Simulation summary

- PTeSe₃ in R3m: r2SCAN+rVV10, with independent particles film's extinction coefficient k at 193 nm 1.13, film's refractive index n at 193 nm 0.78
- Ga₂Ti in I4₁/amd: r2SCAN, with independent particles film's extinction coefficient k at 193 nm 3.08, film's refractive index n at 193 nm 1.34
- ZrMnIr in Imma: r2SCAN, with independent particles film's extinction coefficient k at 193 nm 2.26, film's refractive index n at 193 nm 1.24, thickness for an optical density of 3 at 193 nm 49 nm
- ZnV13O18 in P1: r2SCAN+U with the gap of HSE06, with independent particles film's extinction coefficient k at 193 nm 0.59, film's refractive index n at 193 nm 2.39
- Hf₃PSe₃ in I4₁32: r2SCAN+rVV10 with the gap of HSE06, with independent particles film's extinction coefficient k at 193 nm 1.91, film's refractive index n at 193 nm 2.31
- Bi₄As₃S in Pm: r2SCAN, with independent particles film's extinction coefficient k at 193 nm 1.61, film's refractive index n at 193 nm 1.07, thickness for an optical density of 3 at 193 nm 70 nm
- KNiSbO4 in C2: r2SCAN+U with the gap of HSE06, with independent particles film's extinction coefficient k at 193 nm 0.51, film's refractive index n at 193 nm 2.04
- IrTi₅ in Cmmm: r2SCAN, with independent particles film's extinction coefficient k at 193 nm 2.19, film's refractive index n at 193 nm 1.17
- LiAlGeTe4 in I-4: r2SCAN with the gap of HSE06, with independent particles film's extinction coefficient k at 193 nm 1.91, film's refractive index n at 193 nm 1.83
- Tm2Te3 in Fddd: r2SCAN+rVV10 with the gap of HSE06, with independent particles film's extinction coefficient k at 193 nm 2.02, film's refractive index n at 193 nm 2.02
- Mo₂W₂V in C2/m: r2SCAN, with independent particles film's extinction coefficient k at 193 nm 3.21, film's refractive index n at 193 nm 1.13, thickness for an optical density of 3 at 193 nm 34 nm
- ZrTi3N4 in Cmmm: r2SCAN, with independent particles film's extinction coefficient k at 193 nm 1.74, film's refractive index n at 193 nm 2.39, thickness for an optical density of 3 at 193 nm 59 nm